First-principles data

When the reaction Mo(CO)6 → Mo(CO)5* + CO at a full inhibitor layer of butanoic acid (bound by nPrCOOH + OH* → C4H7O2* + H2O; 3.4 per nm²) on a-SiO$_2$ (4.1 OH/nm²) (1.45 nm² supercell, gas pressure 10 Pa) is calculated with transition-state theory on HSE06-D3(BJ)//r²SCAN+rVV10 (remark: not checked against measurements; one patch of a glass that a learned potential made; the slab has a lower form; with estimated vibrations), the log10 of net reaction events per site per second at 150 °C, disregarding competing reactions is -13.0, the log10 of net reaction events per site per second at 250 °C, disregarding competing reactions is -10.6 and the log10 of net reaction events per site per second at 350 °C, disregarding competing reactions is -9.0.
When the reaction [C2H3O2]* + MoO2Cl2 → Cl* + [C2H3O2]MoO2Cl at a full inhibitor layer of acetic acid (bound by AcOH + NH2* → C2H3O2* + NH3; 4.3 per nm²) on a-Si$_3$N$_4$ surface bearing 4.3 NH$_2$ groups and 4.3 NH groups per nm² (1.16 nm² supercell, gas pressure 10 Pa) is calculated with transition-state theory on r²SCAN+rVV10 (remark: not checked against measurements; from a constrained structure, not a true saddle; its edge-sharing tetrahedra may be unusually reactive; one patch of a glass that a learned potential made; the slab has a lower form; with estimated vibrations), the log10 of net reaction events per site per second at 250 °C, disregarding competing reactions is -8.8, the log10 of net reaction events per site per second at 400 °C, disregarding competing reactions is -6.9 and the log10 of net reaction events per site per second at 550 °C, disregarding competing reactions is -5.6.
We ran transition-state theory on rev-vdW-DF2//r²SCAN+rVV10 on the reaction [C5H4N]* + Hf(MeCp)2Me(OMe) → Me* + [C5H4N]Hf(MeCp)2(OMe)* (Hf(MeCp)2Me(OMe) = methoxo(methyl)bis(methylcyclopentadienyl)hafnium) at a full inhibitor layer of pyridine (bound by pyridine → C5H4N* + ½ H2; 4.7 per nm²) on clean (110) facet of W (1.48 nm² supercell, gas pressure 10 Pa) (remark: not checked against measurements; from a constrained structure, not a true saddle; the final products' energy is unknown; with estimated vibrations) and found that its log10 of net reaction events per site per second at 150 °C, disregarding competing reactions is -46.9, its log10 of net reaction events per site per second at 250 °C, disregarding competing reactions is -38.9 and its log10 of net reaction events per site per second at 350 °C, disregarding competing reactions is -33.5.
When the reaction Ru(tmm)(CO)3 → C7H5O3Ru* + H* (by C-H scission; Ru(tmm)(CO)3 = tricarbonyl(trimethylenemethane)ruthenium) at a full inhibitor layer of 3-hexyne (bound by hexyne → C6H9* + ½ H2; 3.2 per nm²) on clean (0001) facet of Ru (1.57 nm² supercell, gas pressure 10 Pa) is calculated with transition-state theory on r²SCAN+rVV10 (remark: not checked against measurements; assumes that the H is carried off; the inhibitors move aside, over an unknown barrier; with estimated vibrations), the log10 of net reaction events per site per second at 150 °C, disregarding competing reactions is -17.8, the log10 of net reaction events per site per second at 250 °C, disregarding competing reactions is -14.6 and the log10 of net reaction events per site per second at 350 °C, disregarding competing reactions is -12.4.
We ran transition-state theory on r²SCAN+rVV10 on the reaction [C5H7O2]* + WCl5 → Cl* + [C5H7O2]WCl4* at a full inhibitor layer of acetylacetone (enol) (bound by Hacac + OH* → C5H7O2* + H2O; 3.6 per nm²), less one molecule per cell, on a-Al$_2$O$_3$ (7.2 OH/nm²) (1.11 nm² supercell, gas pressure 10 Pa) (remark: not checked against measurements; a surface atom is drawn up, over an unknown barrier; from a constrained structure, not a true saddle; includes a rearrangement of the surface; one patch of a glass that a learned potential made; the product can fall back, so it assumes a further step that takes 1 s; the slab has a lower form; with estimated vibrations) and found that its log10 of net reaction events per site per second at 250 °C, disregarding competing reactions is -2.3, its log10 of net reaction events per site per second at 400 °C, disregarding competing reactions is -5.0 and its log10 of net reaction events per site per second at 550 °C, disregarding competing reactions is -6.6.